First-principles data

PdCu4Zn4 [I4/mmm] was studied in r2SCAN, where its width of the hyperbolic frequency range equals 0.00 eV and its mean interband ε″ (800–2500 nm) equals 13.

PbSnAt4 [P2/m] was studied in r2SCAN+rVV10 shifted to the HSE06 gap, where its calculated absorption onset relative to the band gap equals 0.36 eV, its direct absorption onset at α = 10 μm⁻¹ equals 2.71 eV, its direct optical absorption coefficient α at λ = 589 nm equals 0.94 per μm and its theoretical maximum power conversion efficiency of a 0.5 μm thick solar cell from direct absorption equals 19.5 %.

Within r2SCAN, Ba2Ir3CuSn4 [P-4m2] is found to have a ⟨V_Bader⟩(Ba) of 24.9 Å3, a ⟨V_Bader⟩(Ir) of 27.1 Å3, a ⟨V_Bader⟩(Cu) of 17.3 Å3 and a ⟨V_Bader⟩(Sn) of 21.6 Å3.

Ba5La3Ga4O16 [P1] was studied in r2SCAN, where its average Bader charge of Ba equals 1.57 e, its average Bader charge of La equals 2.17 e, its average Bader charge of Ga equals 1.83 e and its average Bader charge of O equals -1.36 e.